Computed values

Within HSE06 hybrid DFT, a substitutional O impurity at the N site paired with a vacancy on the B sublattice (ON–VB) in hexagonal BN (at the measured lattice, charge 0, spin 1, about C2v symmetry, nucleus: N with 3 B at 1.44 to 1.45 Å, 2.37 Å from the atom with the most spin, mean of 2 alike) is found to have a ¹⁴N isotropic hyperfine coupling constant of 6.87 MHz, an axial part b of the ¹⁴N hyperfine interaction (A∥ = a_iso + 2b) of 1.41 MHz, a ¹⁴N nuclear quadrupole coupling constant of -0.32 MHz, an electric field gradient asymmetry parameter of 0.83, a N↑ − N↓ in the atom's Voronoi cell of 0.043 electrons and a Ns↑ − Ns↓ in the atom's PAW sphere of 0.005 electrons.
Within PBEsol on HSE06 geometries, Ga on Al's site next to Zn on Al's site in wurtzite AlN (P63mc) (charge +1, spin 1, about Cs symmetry, nucleus: N with 3 Al at 1.87 to 1.91 Å and 1 Zn at 1.93 Å, 3.27 Å from the atom with the most spin, mean of 2 alike) is found to have a ¹⁴N isotropic hyperfine coupling constant of 1.29 MHz, an axial part b of the ¹⁴N hyperfine interaction (A∥ = a_iso + 2b) of 2.61 MHz, a ¹⁴N nuclear quadrupole coupling constant of 1.26 MHz and a N↑ − N↓ in the atom's Voronoi cell of 0.153 electrons.
A substitutional Pt impurity at the Ga site (PtGa) in GaN (charge +1, spin 1, about Cs symmetry, nucleus: N with 3 Ga at 1.95 to 1.96 Å and 1 Pt at 2.11 Å, 2.11 Å from the atom with the most spin) was studied in DD-PBE0 on HSE06 geometries (remark: the ground state is unsure), where its ¹⁴N isotropic hyperfine coupling constant equals 17.4 MHz, its axial part b of the ¹⁴N hyperfine interaction (A∥ = a_iso + 2b) equals 6.58 MHz, its ¹⁴N nuclear quadrupole coupling constant equals 1.50 MHz and its N↑ − N↓ in the atom's Voronoi cell equals 0.329 electrons.